Computed values

zinc-blende GaSb [F-43m], Ti on Ga's site, net spin 1 μB at charge 0 and 2 μB at charge -1 by HISS (remark: such values missed their lab check) -> vertical PL energy, conduction band electron captured by the defect at q = 0 0.57 eV, vertical photoionisation energy for electron release from charge state -1 0.71 eV, vertical emission energy for recombination of a valence band hole with the defect in charge state -1 0.37 eV, vertical hole photoionization energy of the defect in charge state 0 0.51 eV
SiO₂-covered 4H-SiC(112̄0), O atom (bonded to 3 Si at 1.84 to 1.86 Å; 0.3 Å from the defect's centre; 2.5 Å into the 4H-SiC from the interface) at a C vacancy (charge +2; 2.2 Å into the 4H-SiC from the interface) in a stack by r2SCAN ΔSCF on HSE06 geometries (remark: atoms' shifts narrowly missed their lab check; one small model of the interface; atoms move off their sites; includes this model's interface dipole) -> O 1s BE shift (reference: mean peak position inside the amorphous SiO₂, defect absent) 1.67 eV
TaP (tantalum phosphide) [I4₁md], decohesion between adjacent (001) planes, isostructural with NbAs, split between atomic planes initially 1.90 Å apart, exposing Ta on one face and P on the opposite face by r2SCAN (remark: r2SCAN probably overstates the clean faces' magnetism) -> normal traction Tn at rigid opening δ = 0.15 Å 19.2 GPa, normal traction Tn at rigid opening δ = 0.3 Å 30.8 GPa, normal traction Tn at rigid opening δ = 0.45 Å 36.9 GPa, normal traction Tn at rigid opening δ = 0.6 Å 39.0 GPa, normal traction Tn at rigid opening δ = 0.8 Å 36.5 GPa, normal traction Tn at rigid opening δ = 1.05 Å 30.2 GPa
surface reaction BH₃(ads) → BH₂(ads) + H(ads) on Cp-covered Mo(110) (2.3 Cp nm⁻²), slab area 1.75 × 10⁻¹⁴ cm² per cell by optB88-vdW//rev-vdW-DF2 (remark: not checked against measurements) -> reaction energy for separately adsorbed reactants and products -0.02 eV
periodic bulk crystal of PdCl₂ [Pnnm], etch reaction PdCl2(s) + C2H6(g) → PdCl(C2H5)(g) + HCl(g) by RPBE//r2SCAN+rVV10 (remark: only r2SCAN+rVV10 has a lab check's verdict) -> ΔE_rxn per atom removed (overall reaction) 1.53 eV
NbSi₂ (niobium disilicide) [P6₂22], Sc_Nb center, element-rich limits at μi = μi(pure element) or where a vacancy formation energy reaches zero, other compounds neglected by optB86b-vdW on r2SCAN geometries (remark: not checked against measurements) -> Sc impurity formation energy in the Nb-rich limit, referenced to bulk Sc 0.32 eV, Sc impurity formation energy in the Si-rich limit, referenced to bulk Sc -1.27 eV
(2×2)-O_hcp/Ru(0001) at θ_O = 0.25, C atom (bonded to H and 2 C; one of 4 alike) of intact adsorbed NiCp2, surface coverage 0.99 nm⁻² by PBEsol ΔSCF on r2SCAN+rVV10 geometries (remark: its lab check passed, but had no case like this; partly dissociated, with a bond stretched by over 18%) -> EB(C 1s) (EF = 0, calibrated to one experimental line) 283.40 eV
wurtzite aluminum nitride, Ca_Al–Ti_Al, charge +1, spin 1/2, about C1 symmetry, nucleus: Ti with 4 N at 1.85 to 1.93 Å, part of the defect, 4.76 Å from the atom with the most spin by HSE06 (remark: transition-metal guests' couplings missed their lab check) -> A_iso(⁴⁷Ti) 0.00 MHz, A_dip(⁴⁷Ti) (A∥ = A_iso + 2A_dip) -0.04 MHz
cubic Sc2O3 [Ia-3], Zr on Sc's site next to a vacancy of O, charge +1, on the Sc site with 6 O at 2.08 to 2.16 Å by r2SCAN (remark: such values missed their lab check, which had only other elements) -> initial-state Sc 2p ΔBE referenced to the defect-free host (1 atom, distance to defect center 2.6 Å, algebraic minimum over 2 nonequivalent sites at that distance) 0.01 eV, initial-state Sc 2p core-level shift (CLS, binding-energy scale) from pristine bulk for one atom in the shell 2.6 Å from the defect center, higher in value of the shell's 2 site classes 0.16 eV, Sc 2p EB(defective) − EB(pristine) in the initial-state picture for an atom 2.9 Å from the defect centre 0.21 eV, Sc 2p EB(defective) − EB(pristine) in the initial-state picture for an atom 3.3 Å from the defect centre 0.31 eV, Sc 2p EB(defective) − EB(pristine) in the initial-state picture for an atom 3.6 Å from the defect centre 0.29 eV, Sc 2p EB(defective) − EB(pristine) in the initial-state picture for an atom 3.7 Å from the defect centre 0.26 eV
4H-silicon carbide [P6₃mc], Cl_C center, 4H polytype, charge +1, on the C site with 4 Si at 1.88 to 1.90 Å, atom: Si with 3 C at 1.84 to 1.85 Å and 3 Si at 2.48 to 2.50 Å, 2.6 Å from the defect by PBEsol ΔSCF on r2SCAN geometries (remark: such values missed their lab check; the ground state's spin is unsure; the frozen core may make Si's shifts 10 to 20% too large) -> ΔEB(Si 2p) relative to the same site in the perfect lattice -0.69 eV, ΔEB(Si 2p) relative to the perfect-crystal Si site average -0.71 eV
amorphous oxide of In and Ga in the atomic ratio 1:1, In atom (bonded to 5 O at 2.08 to 2.26 Å) (the lower in coupling of 2 such), pristine structure from quench run 8 by HSE06 on r2SCAN geometries (remark: such values missed their lab check, which had only other elements; a learned potential made the glass) -> ¹¹⁵In nuclear quadrupole coupling constant (C_Q) 216 MHz
additional tin atom in the amorphous ZrO₂ matrix, +2 charge state, Fermi level at the middle of the gap, averaged over supercells using the most stable site in each by r2SCAN+rVV10 on r2SCAN geometries (remark: not checked against measurements; a learned potential made the glass) -> incorporation energy with respect to bulk Sn -0.27 eV, insertion energy relative to an isolated Sn atom -3.66 eV
first transition state in the aqueous cleavage of the Si-Br bond of Si(SiH3)3-Br (a cluster model of silicon after a halogen's etch) by HF2⁻, 6 further explicit waters, etchant at 1 mol/L, associative path; at this point: Si-F forms by B3LYP-D4/C-PCM -> Si–Br distance to the leaving group 2.395 Å, magnitude of the unstable-mode frequency 65 cm⁻¹, Si-F distance (forming bond) 2.412 Å, angle between the forming bond and the leaving-group bond 176 deg
near-interface oxygen vacancy in a-ZrO₂/a-SiO₂, within non-crystalline ZrO₂, 0.3 Å from interface no. 1 by r2SCAN (remark: one site in one model; a metastable level in HSE06; a lower structure may be missing; the same calculation in HSE06 missed its lab check) -> E(+2/+1) − EV, with EV of amorphous ZrO₂ 3.28 eV
gas-phase reaction Al(CH₃CH(CH₃)O)(CH₃)₂ + N₂H₄ → Al(CH₃CH(CH₃)O)(NH₂NH)(CH₃) + CH₄ by CCSD(T)//ωB97X-D3(BJ) (remark: the same calculation in ωB97M-V missed its lab check on activation energies) -> activation enthalpy at 298 K relative to the separated reactants on the singlet surface 24.3 kJ mol⁻¹
corundum (alumina), C_O–V_O, M_tot = 0 μ_B at q = +2, M_tot = 1 μ_B at q = +1, metastable state at q = +1 by HSE06 (remark: it has rearranged away from the named sites; a lower electronic state was found; the carrier changes its orbital on the way; such barriers missed their lab check, and real ones can be far lower) -> Marcus activation energy for electron capture by the defect in charge state +2 0.49 eV, Marcus-theory energy barrier to hole capture, initial charge +1 0.04 eV
hydroxylated m-HfO₂(001) with 7.6 bridging OH per nm², reaction O-H* + O-AlMe2* → (O)2AlMe* + CH4 (later ligand exchange; following O-H* + AlMe3 → O-AlMe2* + CH4; the grafted Al is bonded to two O and one OH of the surface), simulation box cross-sectional area: 1.06 nm2 by r2SCAN+rVV10 -> TS bond length of the new H-C bond 1.39 Å, TS bond length of the scissile O-H bond 1.22 Å, TS bond length of the scissile Al-C bond 2.15 Å, lower limit of the transition-state imaginary vibrational frequency 1066 cm⁻¹
WF₆ on β-Si₃N₄(101̄0) with surface coverages of 4.5 NH₂/nm² and 4.5 NH/nm², adsorbed as the whole molecule, 0.76 per square nanometre by r2SCAN+rVV10 (remark: a bond of the surface opens) -> length of the shortest adsorbate-to-surface W-N bond 1.99 Å, shortest N-H···F hydrogen bond length, from surface H to acceptor F 1.74 Å, largest change in W–F bond distance upon adsorption 0.145 Å
t-Hf₀.₅Zr₀.₅O₂ (space group P42/nmc) with 3.12% Sr on cation sites, 1.56% compensating V_O and 3.12% uncompensated V_O, each per O site, 0 GPa, Zr₁₆Hf₁₅SrO₆₁ quasirandom supercell, single configuration by r2SCAN (remark: the same calculation in r2SCAN+rVV10 missed its lab check; the tetragonal cell is distorted, and is tetragonal only on average) -> average clamped static dielectric constant 33.0, smallest principal value of εr^S (static) 25.9, intermediate principal value of the clamped static dielectric tensor 35.3, largest principal low-frequency dielectric constant, clamped (fixed strain) 38.0
ZnTe (F-43m) with Al on 6.25% of the Zn sites (1.1×10²¹ cm⁻³), periodic array of neutral dopants, at the undoped r2SCAN+rVV10 lattice, no spin-orbit coupling by HSE06 on r2SCAN geometries (remark: not checked against measurements) -> host-core-aligned shift of the valence band maximum (VBM) with doping -0.082 eV, band-unfolding weight of the VBM state 98 %, VBM weight on Al 0.3 %, CBM energy of the doped crystal relative to the pristine CBM, after alignment at the host cores -0.132 eV, CBM spectral weight 96 %, Al character of the CBM 6.1 %
splitting of adsorbed SiF₃I into adsorbed SiF₃ and one iodine adatom on the silicon-terminated (210) face of HfSi (axis lengths b < c < a) by optB88-vdW//rev-vdW-DF2 (remark: the same calculation in rev-vdW-DF2 missed its lab check) -> forward barrier Ea,fwd, referenced to the adsorbed reactant 0.16 eV, ETS relative to the gas-phase reactant -0.61 eV
amorphous Ta2O5 with 4.7 OH per nm², N atom (in C8H26HfN4; bonded to 2 C and Hf; one of 2 alike) of reacted Hf(NMe2)4 (turned into C8H26HfN4 (with H2 from the slab, on O)), coverage 0.79 per nm² by PBEsol ΔSCF on r2SCAN+rVV10 geometries (remark: not checked against measurements; one small patch, and a learned potential made the glass; the surface is metastable, as it has a lower form; other products may be lower) -> N 1s XPS peak shift in binding energy, with N bonded to 2 C and one Hf in vapor-phase Hf(NMe2)4 set to zero -0.28 eV
beta-gallium oxide, Li_Ga–S_O, lowest-energy configuration for each charge state by r2SCAN (remark: not checked against measurements) -> ΔV_rel (q = +2, EF = EV) 12.0 Å3, defect relaxation volume in charge state +2 at EF = E_CBM 26.4 Å3, dE_f/dε_∥ ((001) biaxial strain, tension positive, charge state +2, EF = E_VBM) -19 meV/%, linear coefficient of E_f(ε) for uniaxial stress in the [100] direction, ε > 0 in tension, charge state +2, εF at the VBM 83 meV/%
dissociation of adsorbed Ti(C₆H₆)₂ into adsorbed Ti(C₆H₆) and C₆H₆ on the Si-terminated (111) surface of C54 TiSi₂ carrying 8.8 Cl atoms per nm², slab area 1.82 × 10⁻¹⁴ cm² per cell by harmonic transition-state theory on rev-vdW-DF2 (remark: this method missed its lab check on clean surfaces' barriers; the surface itself rearranges; an adsorbed state may be short-lived; the layer has a lower arrangement that the search missed; the barrier may be far too high, as the path may not begin at the reactant's lowest pose; the layer rearranges into a higher form than its reference, and a lower one may exist; may include a further rebuilding of the surface; DFT didn't follow the whole path; may be too fast, as any rise to the separated fragments isn't counted) -> log10 k_fwd (s⁻¹) at 200 °C 8.0, log10 k_fwd (s⁻¹) at 300 °C 8.8, log10 k_fwd (s⁻¹) at 400 °C 9.4
antipolar orthorhombic (Pbca) HfO2 with In on 6.25% of the cation sites and compensating vacancies on 1.56% of the O sites, clamped to the polar phase's (001) plane at +2% biaxial strain, in its own lowest orientation, one quasi-random Hf30In2O63 cell by LDA (remark: not checked against measurements) -> total energy relative to the ferroelectric orthorhombic (Pca2_1) film -22.6 meV per formula unit
bare Cu(100), Cl atom (in Cl2HSi; bonded to Si) of reacted SiHCl3 (split into Cl2HSi (on Cu) and Cl (on Cu)), coverage 0.99 per nm² by r2SCAN+rVV10 (remark: other products may be lower) -> internuclear distance of the chlorine-silicon bond 2.07 Å, height above the topmost non-hydrogen atom of the adsorbate-free surface 3.4 Å
AlAs (aluminum arsenide) [F4̄3m], Al PKA, 144-atom simulation box at 0 K, one trajectory at recoil energy 11.9 eV, 4 bonded As neighbours, knock-on direction tilted approx. 3° from [110] and 38° from the direction towards one of them, Al atom 4.0 Å forward along the recoil axis and 0.2 Å off it by RPBE on r2SCAN geometries (remark: not checked against measurements) -> maximum potential energy along the trajectory relative to the perfect crystal 9.34 eV
S vacancy near the interface of a-SiO₂ on ML MoS₂, 1.5 Å into the monolayer MoS2 from interface 2, at a site bonded to 3 Mo, Fermi level at the VBM of monolayer MoS2, against orthorhombic S8 by r2SCAN+rVV10 (remark: one site in one model; includes a wider rearrangement of the stack; not converged with the cell's size; the defect moves or rebonds away from this site; not checked against measurements) -> defect formation energy E_f for q = 0 2.94 eV
gas-phase formation of NbH₂F₃ and BH₂F from NbHF₄ and BH₃ via ligand exchange by CCSD(T)//ωB97X-D3(BJ) (remark: not checked against measurements) -> ΔH_rxn at 298 K 25.7 kJ mol⁻¹
Hf₀.₅Zr₀.₅O₂ (polar orthorhombic, Pca2_1) co-doped with Al on 6.25% and Ti on 3.12% of cation sites, with charge-compensating vacancies on 1.56% of the O sublattice, σ = 0, Zr₁₅Hf₁₄Al₂TiO₆₃ SQS (one configuration), monodomain, direction 1 = longest axis, direction 3 = +P defined from the fluorite structure by PBEsol (remark: not checked against measurements) -> d33,f of a substrate-clamped film along the c axis -3.64 pm/V
solid Ti(C9H15N2)(C5H5)Cl2 (C9H15N2 has SMILES CC(C)c1cc(C(C)C)[n-]n1), molecular crystal, space group P21/c, 12 formula units per primitive cell by rev-vdW-DF2 -> average length of the Ti–Cl bonds 2.297 Å, average length of the Ti–N bonds 2.019 Å, average length of the Ti–C bonds 2.366 Å, intermolecular d_min(C···C) 3.15 Å, smallest intermolecular Cl–H separation 2.68 Å, smallest intermolecular C–H separation 2.76 Å
CF₄ adsorbate on a clean wurtzite ZnO(101̄0) slab, adsorbed as the whole molecule, 0.75 per square nanometre by HSE06-D3//r2SCAN+rVV10 (remark: not checked against measurements) -> adsorption energy E_ads (negative = exothermic) -0.22 eV